1. Hg3Mg3Se5Te in P3m1, no. 156: MACE-MPA-0 (machine-learned potential) formation energy -0.68 eV/atom
2. InGa2Te2Se in Cm, no. 8, ε_biax = -3% in the (001) plane: PBEsol+D3(BJ) calculated smallest direct gap 1.259 eV
3. CaSrBiAsO6 in R3, no. 146: PET-MAD-S 1.6 (machine-learned potential) volume 13.3 Å³/atom
4. VZn2Al in P4/mmm, on the lattice of NbZn2Al: HSE06 lowest optical phonon at the zone centre (negative if imaginary) 138.2 cm⁻¹
5. Se2Te in C2, no. 5: HSE06+D3 mean distance from the Te site to its 2 nearest neighbours 2.561 Å
6. Sn2Ge3Se2TeS2 in Cm: MS1 (remark: doubtful: it includes the strain energy of another functional's geometry) energy of mixing from Sn2Ge3Se2Te3 and Sn2Ge3Se2S3 in the Cm structure 4.284 meV/atom
7. RuPdGaAl in F-43m, no. 216: MACE-MPA-0 (machine-learned potential) lowest optical phonon at the zone centre (negative if imaginary) 157.7 cm⁻¹
8. Zn2PAt in I-42d, no. 122: PBEsol elastic Debye temperature 202.7 K
9. Co2AlRu3Cu2 in I4mm, no. 107: r2SCAN density 9.549 g/cm³, mean distance to the nearest neighbour 2.549 Å, lattice constant a 3.638 Å, lattice constant c 15.12 Å, mean distance from Ru to its 12 nearest neighbours 2.602 Å, mean distance from Al to its 12 nearest neighbours 2.620 Å
10. LaCuO2 in P63/mmc, no. 194: PET-MAD-S 1.6 (machine-learned potential) shear modulus (Hill average) 26.90 GPa, Young's modulus (Hill average) 74.30 GPa, elastic constant C11 155.8 GPa, elastic constant C12 67.04 GPa, elastic constant C13 77.41 GPa, elastic constant C33 187.0 GPa
11. IrSnSe4 in C2/m, no. 12: HSE06+D3(BJ) volume 21.7 Å³/atom
12. ordered Mg0.25Cd0.75Se0.25Te0.75 in Amm2, no. 38: MACE-MPA-0 (machine-learned potential) bulk modulus 35 GPa
13. HfV2C3 in P-3m1, no. 164: HSE06 (remark: doubtful: it includes the strain energy of another functional's geometry) formation energy -0.64 eV/atom
14. In4N3Sb in Pmm2, no. 25: SCAN density of states within about 0.4 eV of the Fermi level 0.162 states/eV per atom
15. BeHg4SSe4 in R3m, no. 160: PET-OMat-S (machine-learned potential) (remark: without LO-TO splitting) highest zone-center phonon frequency 510 cm-1
16. ordered Mg0.8Zn0.2O in Immm, no. 71: r2SCAN lattice constant a 2.980 Å, lattice constant b 4.210 Å, lattice constant c 14.89 Å, density 4.311 g/cm³, mean distance to the nearest neighbour 2.096 Å, shortest distance from Mg to its first shell of neighbours 2.085 Å
17. NaGeP in R3m, no. 160: AM05 calculated smallest direct gap 1.389 eV
18. ordered Ta0.5Nb0.5Co3 in Fm-3m, no. 225, ε_biax = +1% in the (110) plane: HSE06 volume 11.7 Å³/atom
19. SrCuPb in I41md: r2SCAN+SOC density of states within about 0.2 eV of the Fermi level 0.462 states/eV per atom
20. tau-MnAl, ε_biax = -0.8% in the (110) plane: PBEsol volume 12.7 Å³/atom
21. CoPt3O6 in Cmmm, no. 65: HSE06 (remark: not the ground state) longest distance from O to its first shell of neighbours 2.171 Å
22. B2 PdAl, ε_biax = -1.2% in the (001) plane: LDA (remark: doubtful: the k-mesh, or the interpolation on it, may be too coarse) energy relative to the unstrained cell 0.716 meV/atom, mean in-plane stress, positive in tension -1.270 GPa
23. TiVC2 in R3m: LDA (remark: doubtful: it includes the strain energy of another functional's geometry) formation energy -0.52 eV/atom
24. FrRb2TaO4 in I-42m, no. 121: PBEsol mean electron effective mass 0.44 m_e